Computed values

ZrCl4 (space group P2/c), -3% uniaxial strain along [010] / PBE+D3(BJ) / calculated band gap 3.5 eV
Zn3GeO4 (space group R3m), +1.5% biaxial strain in the (0001) plane / HSE03 / calculated band gap 1.0 eV
InGa3Te4 (space group P3m1) / optB88-vdW / calculated band gap 0.2 eV
Ge2ZnH6 (space group I4/mmm) / HSE06 / calculated band gap 0.0 eV